Simulation summary

Compound; Space group; Case; Method; Remark; Result
diamond-cubic Ge; No. 227; point defect C_i, at the measured lattice, charge +1, C2v symmetry, local vibrational mode: the 2nd highest of 2; r2SCAN meta-GGA; -; "harmonic vibrational frequency 727 cm-1; harmonic frequency calculated in the 64-atom host supercell with one k-point 744 cm-1; harmonic vibrational wavenumber after ¹²C → ¹³C isotopic substitution of the defect's C 701 cm-1"
N dangling bond (backed by two Si) with added H near the interface of SiO2 on Si3N4; -; 3.7 Å into the a-Si3N4 from interface 2; HISS; "one site in one model; a lower structure may be missing; not checked against measurements"; passivation reaction energy at the midgap Fermi level of amorphous Si3N4, chemical potential set by H2 molecules (negative if exothermic) -1.88 eV